When H3O⁺-mediated Ta–O bond hydrolysis in TaO(OH)2–OTaO(OH)2 (Ta2O5 cluster model) in aqueous solution (1 further explicit water, etchant at 1 mol/L, hydrolysis) is calculated with ωB97M-V/SMD//B3LYP-D4 (remark: this method missed its lab check; rough, as its top isn't a saddle; the metal has fewer neighbors than in many solids, so may react far more easily than its film; the metal may hold too few waters; with so few waters the separated reactants lie too high, so the etchant seems too reactive; ωB97M-V's barriers on metals are below measured ones; forms with a further bridge, which can be much lower, were left out), the Gibbs energy barrier at 25 °C (largest rise from the reactants or any minimum reached first) is 58.2 kJ/mol and the log10 of the Eyring rate per bond in s⁻¹ (25 °C, 1 mol/L of etchant) is 2.6. We ran r2SCAN-D4/SMD//B3LYP-D4 on the hydrolysis of the Si–O bond in SiH2(OH)–OSiH3 (hydrogen silsesquioxane cluster model) in water (model with 3 extra explicit waters, reacting associatively in pure water) (remark: this method missed its lab check) and found that its Gibbs energy barrier at 25 °C (largest rise from the reactants or any minimum reached first) is 70.2 kJ/mol and its log10 of the Eyring rate per bond in s⁻¹ (25 °C, in pure water) is 0.5. When the aqueous cleavage of the Si-O bond of Si(OSiH3)2F-OSiH3 (a cluster model of SiO2) by NH3 (3 further explicit waters, etchant at 1 mol/L, an alternative to the lowest path found, associative path) is calculated with r2SCAN-D4/SMD//B3LYP-D4 (remark: this method missed its lab check; the vibrations don't confirm a saddle), the Gibbs energy barrier at 25 °C (largest rise from the reactants or any minimum reached first) is 67.0 kJ/mol. When Si–O bond cleavage in Si(OH)3-OAs(OH)2 (a cluster model of As-doped oxide) by OH⁻ in aqueous solution (extra explicit waters: 3, etchant: 1 M, mechanism: associative) is calculated with ωB97M-V/SMD//B3LYP-D4 (remark: this method missed its lab check), the Gibbs energy barrier at 25 °C (largest rise from the reactants or any minimum reached first) is 40.8 kJ/mol, the log10 of the Eyring rate per bond in s⁻¹ (25 °C, 1 mol/L of etchant) is 5.7 and the log10 of the second-order Eyring rate constant per bond in L mol⁻¹ s⁻¹ (25 °C, dilute limit) is 8.3. When the wet-etch step in which aqueous F⁻ together with NH4⁺ breaks the Si-O bond of Si(OSiH3)2(OH)-OSiH3 (cluster model for SiO2) (associative mechanism, 3 additional explicit waters, preformed etchant complex at 1 mol/L) is calculated with ωB97M-V/C-PCM//B3LYP-D4 (remark: this method missed its lab check), the Gibbs energy barrier at 25 °C (largest rise from the reactants or any minimum reached first) is 69.4 kJ/mol and the log10 of the Eyring rate per bond in s⁻¹ (25 °C, 1 mol/L of preassociated etchant) is 0.6. When the attack of HF(aq) that breaks the Si–N bond of Si(NH2)(OH)2-NHSiH3 (a cluster representing silicon nitride) (extra explicit waters: 3, etchant: 1 M, mechanism: associative) is calculated with ωB97M-V/C-PCM//B3LYP-D4 (remark: this method missed its lab check; probably overstates the barrier, as another protonated group would leave first; ωB97M-V's Si-N barriers are far below those from measured etch rates), the Gibbs energy barrier at 25 °C (largest rise from the reactants or any minimum reached first) is 60.8 kJ/mol and the log10 of the Eyring rate per bond in s⁻¹ (25 °C, 1 mol/L of etchant) is 2.1. We ran ωB97M-V/SMD//B3LYP-D4 on the Si-O hydrolysis step in acidic wet etching of low-k OSG (modeled by the Si(CH3)2F-OSiH3 cluster) with aqueous H3O⁺ (extra explicit waters: 3, etchant: 1 M, mechanism: associative) (remark: this method missed its lab check; probably too high, as the hydronium must stay beside the bond) and found that its Gibbs energy barrier at 25 °C (largest rise from the reactants or any minimum reached first) is 96.8 kJ/mol, its log10 of the Eyring rate per bond in s⁻¹ (25 °C, 1 mol/L of etchant) is -4.2 and its log10 of the second-order Eyring rate constant per bond in L mol⁻¹ s⁻¹ (25 °C, dilute limit) is -4.2. We ran PBE0-D3(BJ)/SMD//B3LYP-D4 on Si-O bond breaking by HF(aq) in SiO2 modeled as a Si(OH)3-OSi(OSiH3)3 cluster (3 additional explicit H₂O, etchant at 1 mol L⁻¹, alternative pathway (associative) rather than the lowest found) (remark: this method missed its lab check) and found that its Gibbs energy barrier at 25 °C (largest rise from the reactants or any minimum reached first) is 63.4 kJ/mol. We ran r2SCAN-D4/SMD//B3LYP-D4 on the aqueous cleavage of the Ga-O bond of Ga(OH)2(H2O)-OZn(OH)(H2O)2 (a cluster model of an oxide of In, Ga, Zn or Sn, such as IGZO or ITO) by HF with H3O⁺ (3 further explicit waters, etchant at 1 mol/L, its parts already together, a path on which the metal first binds the new group) (remark: this method missed its lab check; the metal has fewer neighbors than in many solids, so may react far more easily than its film; the metal may hold too few waters; ωB97M-V's barriers on metals are below measured ones; forms with a further bridge, which can be much lower, were left out) and found that its Gibbs energy barrier at 25 °C (largest rise from the reactants or any minimum reached first) is 58.7 kJ/mol and its log10 of the Eyring rate per bond in s⁻¹ (25 °C, 1 mol/L of preassociated etchant) is 2.5. We ran LC-ωPBE-D3(BJ)/SMD//B3LYP-D4 on NH3-assisted hydrolysis of the Zr–O bond in the ZrO2 cluster model Zr(OH)3-OZr(OH)3 in aqueous solution (3 additional explicit water molecules, 1 M etchant, hydrolysis) (remark: this method missed its lab check; rough, as its top isn't a saddle; the metal has fewer neighbors than in many solids, so may react far more easily than its film; the metal may hold too few waters; ωB97M-V's barriers on metals are below measured ones; forms with a further bridge, which can be much lower, were left out) and found that its Gibbs energy barrier at 25 °C (largest rise from the reactants or any minimum reached first) is 47.4 kJ/mol and its log10 of the Eyring rate per bond in s⁻¹ (25 °C, 1 mol/L of etchant) is 4.5. When the wet-etch step in which H3PO4 and H3O⁺ in water jointly break the Si-O bond of the SiO2 cluster model Si(OSiH3)(OH)2-OSiH3 (3 additional explicit water molecules, 1 M preassociated etchant, alternative associative pathway, not the lowest path found) is calculated with PBE0-D3(BJ)/SMD//B3LYP-D4 (remark: this method missed its lab check), the Gibbs energy barrier at 25 °C (largest rise from the reactants or any minimum reached first) is 69.9 kJ/mol. When Si-O bond breaking by HF(aq) in SiO2 modeled as a Si(OSiH3)2(OCH3)-OSiH3 cluster (extra explicit waters: 3, etchant: 1 M, mechanism: associative) is calculated with ωB97M-V/C-PCM//B3LYP-D4 (remark: this method missed its lab check), the Gibbs energy barrier at 25 °C (largest rise from the reactants or any minimum reached first) is 72.2 kJ/mol and the log10 of the Eyring rate per bond in s⁻¹ (25 °C, 1 mol/L of etchant) is 0.1. We ran ωB97M-V/C-PCM//B3LYP-D4 on Ga(OH)2(H2O)–PH2 + H2O (aqueous Ga–P cleavage, GaP cluster model) (hydrolysis in pure water, 3 additional explicit water molecules) (remark: this method missed its lab check; the metal has fewer neighbors than in many solids, so may react far more easily than its film; the metal may hold too few waters; ωB97M-V's barriers on metals are below measured ones) and found that its Gibbs energy barrier at 25 °C (largest rise from the reactants or any minimum reached first) is 74.9 kJ/mol and its log10 of the Eyring rate per bond in s⁻¹ (25 °C, in pure water) is -0.3. When the aqueous cleavage of the Si-O bond of Si(OPO(OH)2)(OSiH3)2-OSiH3 (a cluster model of SiO2) by HF2⁻ (extra explicit waters: 3, etchant: 1 M, mechanism: associative) is calculated with LC-ωPBE-D3(BJ)/SMD//B3LYP-D4 (remark: this method missed its lab check), the Gibbs energy barrier at 25 °C (largest rise from the reactants or any minimum reached first) is 32.2 kJ/mol and the log10 of the Eyring rate per bond in s⁻¹ (25 °C, 1 mol/L of etchant) is 7.2. When Si-O bond cleavage in Si(OH)3-OH by HCl in aqueous solution (associative mechanism, 3 additional explicit waters, preformed etchant complex at 1 mol/L) is calculated with ωB97M-V/SMD//B3LYP-D4 (remark: this method missed its lab check), the Gibbs energy barrier at 25 °C (largest rise from the reactants or any minimum reached first) is 71.7 kJ/mol and the log10 of the Eyring rate per bond in s⁻¹ (25 °C, 1 mol/L of preassociated etchant) is 0.2. When Si–O bond cleavage in Si(OH)3-OSi(OH)F2 (a cluster model of SiO2) by HF2⁻ in aqueous solution (extra explicit waters: 3, etchant: 1 M, mechanism: associative) is calculated with ωB97M-V/C-PCM//B3LYP-D4 (remark: this method missed its lab check), the Gibbs energy barrier at 25 °C (largest rise from the reactants or any minimum reached first) is 30.4 kJ/mol and the log10 of the Eyring rate per bond in s⁻¹ (25 °C, 1 mol/L of etchant) is 7.5. We ran PBE0-D3(BJ)/SMD//B3LYP-D4 on the aqueous cleavage of the Si-O bond of SiF2-O in the ring SiF2O(SiH2O)4 (a cluster model of SiO2) by F⁻ (3 additional explicit H₂O, etchant at 1 mol L⁻¹, alternative pathway (associative) rather than the lowest found) (remark: this method missed its lab check) and found that its Gibbs energy barrier at 25 °C (largest rise from the reactants or any minimum reached first) is 47.5 kJ/mol. We ran ωB97M-V/C-PCM//B3LYP-D4 on Ge–Si bond oxidation by peracetic acid in water (GeH(SiH3)(OH)–SiH3 cluster model of SiGe) (alternative to the lowest reaction path found, via single-step oxidation, 3 extra explicit waters, c(etchant) = 1 mol/L) (remark: this method missed its lab check; ωB97M-V's barriers for Ge and SiGe are far above those from measured etch rates) and found that its Gibbs energy barrier at 25 °C (largest rise from the reactants or any minimum reached first) is 82.9 kJ/mol. When aqueous-phase silicon–nitrogen bond hydrolysis assisted by H2SO4 in silicon nitride modeled as the SiF3-NHSiH3 cluster (associative mechanism, 3 additional explicit waters, preformed etchant complex at 1 mol/L) is calculated with ωB97M-V/SMD//B3LYP-D4 (remark: this method missed its lab check; rough, as its top isn't a saddle; ωB97M-V's Si-N barriers are far below those from measured etch rates), the Gibbs energy barrier at 25 °C (largest rise from the reactants or any minimum reached first) is 49.7 kJ/mol and the log10 of the Eyring rate per bond in s⁻¹ (25 °C, 1 mol/L of preassociated etchant) is 4.1. When the wet chemical oxidation of the Si-Si bond in silicon (cluster model SiH2(SiH3)-SiH3) by aqueous HO2⁻ (multistep oxidation in 1 M etchant with 3 extra explicit solvent waters) is calculated with PBE0-D3(BJ)/SMD//B3LYP-D4 (remark: this method missed its lab check), the Gibbs energy barrier at 25 °C (largest rise from the reactants or any minimum reached first) is 42.9 kJ/mol and the log10 of the Eyring rate per bond in s⁻¹ (25 °C, 1 mol/L of etchant) is 5.3. When the aqueous cleavage of the Si-O bond of Si(OH)3-OH by H3PO4 (3 further explicit waters, etchant at 1 mol/L, an alternative to the lowest path found, associative path) is calculated with DLPNO-CCSD(T)/CBS//B3LYP-D4 plus ωB97M-V/SMD solvation (remark: this method missed its lab check), the Gibbs energy barrier at 25 °C (largest rise from the reactants or any minimum reached first) is 71.1 kJ/mol. When the aqueous cleavage of the Si-O bond of SiF3-OAs(OH)2 (a cluster model of arsenic-doped oxide) by HF with H3O⁺ (associative mechanism, 3 additional explicit waters, preformed etchant complex at 1 mol/L) is calculated with ωB97M-V/SMD//B3LYP-D4 (remark: this method missed its lab check), the Gibbs energy barrier at 25 °C (largest rise from the reactants or any minimum reached first) is 33.1 kJ/mol and the log10 of the Eyring rate per bond in s⁻¹ (25 °C, 1 mol/L of preassociated etchant) is 7.0. We ran ωB97M-V/SMD//B3LYP-D4 on the aqueous cleavage of the Si-Si bond of SiH3-SiH3 (a cluster model of silicon) by HF2⁻ with NH4⁺ (3 further explicit waters, etchant at 1 mol/L, its parts already together, associative path) (remark: this method missed its lab check) and found that its Gibbs energy barrier at 25 °C (largest rise from the reactants or any minimum reached first) is 103.0 kJ/mol and its log10 of the Eyring rate per bond in s⁻¹ (25 °C, 1 mol/L of preassociated etchant) is -5.3. When the aqueous cleavage of the Si-Ge bond of SiH(SiH3)2-GeH3 (a cluster model of SiGe) by water (3 further explicit waters, in pure water, an alternative to the lowest path found, associative path) is calculated with r2SCAN-D4/SMD//B3LYP-D4 (remark: this method missed its lab check; ωB97M-V's barriers for Ge and SiGe are far above those from measured etch rates), the Gibbs energy barrier at 25 °C (largest rise from the reactants or any minimum reached first) is 121.0 kJ/mol.